Computed values

Ag$_3$PtF$_7$ (space group Cm, no. 8) was studied in r²SCAN (remark: signs depend on the cell's orientation), where its piezoelectric matrix element e$_{11}$ (stress-charge form) equals -0.19 C m⁻², its piezoelectric matrix element e$_{12}$ (stress-charge form) equals 0.28 C m⁻², its piezoelectric matrix element e$_{13}$ (stress-charge form) equals 0.21 C m⁻², its piezoelectric matrix element e$_{15}$ (stress-charge form) equals -0.08 C m⁻², its piezoelectric matrix element e$_{24}$ (stress-charge form) equals 0.65 C m⁻² and its piezoelectric matrix element e$_{26}$ (stress-charge form) equals -0.28 C m⁻². Within r²SCAN, Sr$_8$PtSi$_2$O$_{14}$ (space group C2, no. 5) (remark: signs depend on the cell's orientation) is found to have a piezoelectric matrix element e$_{14}$ (stress-charge form) of 0.76 C m⁻², a piezoelectric matrix element e$_{16}$ (stress-charge form) of 0.17 C m⁻², a piezoelectric matrix element e$_{21}$ (stress-charge form) of 0.09 C m⁻², a piezoelectric matrix element e$_{22}$ (stress-charge form) of -0.25 C m⁻², a piezoelectric matrix element e$_{23}$ (stress-charge form) of 0.78 C m⁻² and a piezoelectric matrix element e$_{25}$ (stress-charge form) of 0.50 C m⁻². wurtzite-stannite Ag$_2$HgSnS$_4$ was studied in r²SCAN+rVV10 and r²SCAN (remark: signs depend on the cell's orientation), where its piezoelectric matrix element e$_{15}$ (stress-charge form) equals 0.34 C m⁻², its piezoelectric matrix element e$_{24}$ (stress-charge form) equals 0.26 C m⁻², its piezoelectric matrix element e$_{31}$ (stress-charge form) equals 0.17 C m⁻², its piezoelectric matrix element e$_{32}$ (stress-charge form) equals 0.37 C m⁻² and its piezoelectric matrix element e$_{33}$ (stress-charge form) equals -0.61 C m⁻². CaLaMnNbO$_6$ (space group Pc, no. 7) was studied in r²SCAN+U and HSE06 (remark: signs depend on the cell's orientation), where its piezoelectric matrix element e$_{11}$ (stress-charge form) equals 0.25 C m⁻², its piezoelectric matrix element e$_{12}$ (stress-charge form) equals -0.44 C m⁻², its piezoelectric matrix element e$_{13}$ (stress-charge form) equals -0.05 C m⁻², its piezoelectric matrix element e$_{15}$ (stress-charge form) equals 0.03 C m⁻², its piezoelectric matrix element e$_{24}$ (stress-charge form) equals -0.14 C m⁻² and its piezoelectric matrix element e$_{26}$ (stress-charge form) equals -0.06 C m⁻². silicon dioxide (space group I$\bar{4}$3m, no. 217) was studied in r²SCAN (remark: signs depend on the cell's orientation), where its piezoelectric matrix element e$_{14}$ (stress-charge form) equals 0.10 C m⁻². CaZrGe2O7 (space group C2) was studied in r²SCAN (remark: signs depend on the cell's orientation), where its piezoelectric matrix element e$_{34}$ (stress-charge form) equals -1.97 C m⁻² and its piezoelectric matrix element e$_{36}$ (stress-charge form) equals 0.25 C m⁻². AgC4N3 (space group Ima2) was studied in r²SCAN+rVV10 and r²SCAN (remark: signs depend on the cell's orientation), where its piezoelectric matrix element e$_{15}$ (stress-charge form) equals 0.42 C m⁻², its piezoelectric matrix element e$_{24}$ (stress-charge form) equals -0.02 C m⁻², its piezoelectric matrix element e$_{31}$ (stress-charge form) equals 0.53 C m⁻², its piezoelectric matrix element e$_{32}$ (stress-charge form) equals 0.02 C m⁻² and its piezoelectric matrix element e$_{33}$ (stress-charge form) equals 0.32 C m⁻². Ti$_2$VO$_3$(PO$_4$) (space group P1, no. 1) was studied in r²SCAN+U and HSE06 (remark: signs depend on the cell's orientation), where its piezoelectric matrix element e$_{21}$ (stress-charge form) equals 0.32 C m⁻², its piezoelectric matrix element e$_{22}$ (stress-charge form) equals -0.08 C m⁻², its piezoelectric matrix element e$_{23}$ (stress-charge form) equals 0.46 C m⁻², its piezoelectric matrix element e$_{24}$ (stress-charge form) equals 0.21 C m⁻², its piezoelectric matrix element e$_{25}$ (stress-charge form) equals -0.14 C m⁻² and its piezoelectric matrix element e$_{26}$ (stress-charge form) equals -0.20 C m⁻². Within r²SCAN, zinc(II) sulfide (space group P3m1, no. 156) (remark: signs depend on the cell's orientation) is found to have a piezoelectric matrix element e$_{15}$ (stress-charge form) of 0.08 C m⁻², a piezoelectric matrix element e$_{22}$ (stress-charge form) of 0.00 C m⁻², a piezoelectric matrix element e$_{31}$ (stress-charge form) of 0.10 C m⁻² and a piezoelectric matrix element e$_{33}$ (stress-charge form) of -0.16 C m⁻². BaBeSiO$_4$ (space group Cm, no. 8) was studied in r²SCAN (remark: signs depend on the cell's orientation), where its piezoelectric matrix element e$_{31}$ (stress-charge form) equals 0.12 C m⁻², its piezoelectric matrix element e$_{32}$ (stress-charge form) equals -0.10 C m⁻², its piezoelectric matrix element e$_{33}$ (stress-charge form) equals 0.32 C m⁻² and its piezoelectric matrix element e$_{35}$ (stress-charge form) equals -0.29 C m⁻². DyPtSb (space group F$\bar{4}$3m, no. 216) was studied in r²SCAN (remark: signs depend on the cell's orientation), where its piezoelectric matrix element e$_{14}$ (stress-charge form) equals 0.34 C m⁻². Cu$_2$MgIn$_2$S$_5$ (space group Cm, no. 8) was studied in r²SCAN (remark: signs depend on the cell's orientation), where its piezoelectric matrix element e$_{11}$ (stress-charge form) equals -0.18 C m⁻², its piezoelectric matrix element e$_{12}$ (stress-charge form) equals 0.03 C m⁻², its piezoelectric matrix element e$_{13}$ (stress-charge form) equals 0.12 C m⁻², its piezoelectric matrix element e$_{15}$ (stress-charge form) equals 0.23 C m⁻², its piezoelectric matrix element e$_{24}$ (stress-charge form) equals -0.32 C m⁻² and its piezoelectric matrix element e$_{26}$ (stress-charge form) equals 0.06 C m⁻². CuBO2 (space group I-42d) was studied in r²SCAN (remark: signs depend on the cell's orientation), where its piezoelectric matrix element e$_{14}$ (stress-charge form) equals -0.06 C m⁻² and its piezoelectric matrix element e$_{36}$ (stress-charge form) equals -0.61 C m⁻². Ca$_2$YSbO$_6$ (space group Pc, no. 7) was studied in r²SCAN (remark: signs depend on the cell's orientation), where its piezoelectric matrix element e$_{31}$ (stress-charge form) equals -1.00 C m⁻², its piezoelectric matrix element e$_{32}$ (stress-charge form) equals -0.67 C m⁻², its piezoelectric matrix element e$_{33}$ (stress-charge form) equals -0.08 C m⁻² and its piezoelectric matrix element e$_{35}$ (stress-charge form) equals -0.72 C m⁻². Cu$_2$Al$_2$SeS$_3$ (space group C2, no. 5) was studied in r²SCAN (remark: signs depend on the cell's orientation), where its piezoelectric matrix element e$_{34}$ (stress-charge form) equals -0.11 C m⁻² and its piezoelectric matrix element e$_{36}$ (stress-charge form) equals -0.06 C m⁻². selenium monosulfide (space group P2$_1$2$_1$2$_1$, no. 19) was studied in r²SCAN+rVV10 and r²SCAN (remark: signs depend on the cell's orientation), where its piezoelectric matrix element e$_{14}$ (stress-charge form) equals 0.00 C m⁻², its piezoelectric matrix element e$_{25}$ (stress-charge form) equals -0.02 C m⁻² and its piezoelectric matrix element e$_{36}$ (stress-charge form) equals -0.03 C m⁻². Within r²SCAN+rVV10 and r²SCAN, AsP5 (space group Cm) (remark: signs depend on the cell's orientation) is found to have a piezoelectric matrix element e$_{31}$ (stress-charge form) of -0.04 C m⁻², a piezoelectric matrix element e$_{32}$ (stress-charge form) of 0.11 C m⁻², a piezoelectric matrix element e$_{33}$ (stress-charge form) of 0.08 C m⁻² and a piezoelectric matrix element e$_{35}$ (stress-charge form) of 0.00 C m⁻². Within r²SCAN+U and HSE06, CaAgFeF$_6$ (space group P4$_2$nm, no. 102) (remark: signs depend on the cell's orientation) is found to have a piezoelectric matrix element e$_{15}$ (stress-charge form) of -0.01 C m⁻², a piezoelectric matrix element e$_{31}$ (stress-charge form) of -0.05 C m⁻² and a piezoelectric matrix element e$_{33}$ (stress-charge form) of 0.11 C m⁻². Within r²SCAN, chalcopyrite silver gallium diselenide (space group I$\bar{4}$2d, no. 122) (remark: signs depend on the cell's orientation) is found to have a piezoelectric matrix element e$_{14}$ (stress-charge form) of 0.27 C m⁻² and a piezoelectric matrix element e$_{36}$ (stress-charge form) of 0.00 C m⁻². MnInTeO$_6$ (space group Pc, no. 7) was studied in r²SCAN+U and HSE06 (remark: signs depend on the cell's orientation), where its piezoelectric matrix element e$_{31}$ (stress-charge form) equals -0.70 C m⁻², its piezoelectric matrix element e$_{32}$ (stress-charge form) equals -0.70 C m⁻², its piezoelectric matrix element e$_{33}$ (stress-charge form) equals 0.68 C m⁻² and its piezoelectric matrix element e$_{35}$ (stress-charge form) equals 0.10 C m⁻². Within r²SCAN, Ag$_2$HgGeSeS$_3$ (space group Cm, no. 8) (remark: signs depend on the cell's orientation) is found to have a piezoelectric matrix element e$_{31}$ (stress-charge form) of 0.19 C m⁻², a piezoelectric matrix element e$_{32}$ (stress-charge form) of -0.08 C m⁻², a piezoelectric matrix element e$_{33}$ (stress-charge form) of 0.04 C m⁻² and a piezoelectric matrix element e$_{35}$ (stress-charge form) of 0.01 C m⁻². Within r²SCAN, Er$_3$CuSnS$_7$ (space group P6$_3$, no. 173) (remark: signs depend on the cell's orientation) is found to have a piezoelectric matrix element e$_{14}$ (stress-charge form) of 0.10 C m⁻², a piezoelectric matrix element e$_{15}$ (stress-charge form) of 0.19 C m⁻², a piezoelectric matrix element e$_{31}$ (stress-charge form) of 0.03 C m⁻² and a piezoelectric matrix element e$_{33}$ (stress-charge form) of -0.73 C m⁻². zinc(II) selenide (space group P6$_3$mc, no. 186) was studied in r²SCAN (remark: signs depend on the cell's orientation), where its piezoelectric matrix element e$_{15}$ (stress-charge form) equals -0.01 C m⁻², its piezoelectric matrix element e$_{31}$ (stress-charge form) equals -0.02 C m⁻² and its piezoelectric matrix element e$_{33}$ (stress-charge form) equals 0.01 C m⁻². Cu2Ga2Te3Se (space group C2) was studied in r²SCAN+rVV10 and r²SCAN (remark: signs depend on the cell's orientation), where its piezoelectric matrix element e$_{14}$ (stress-charge form) equals -0.06 C m⁻², its piezoelectric matrix element e$_{16}$ (stress-charge form) equals 0.08 C m⁻², its piezoelectric matrix element e$_{21}$ (stress-charge form) equals 0.10 C m⁻², its piezoelectric matrix element e$_{22}$ (stress-charge form) equals 0.00 C m⁻², its piezoelectric matrix element e$_{23}$ (stress-charge form) equals -0.04 C m⁻² and its piezoelectric matrix element e$_{25}$ (stress-charge form) equals -0.06 C m⁻².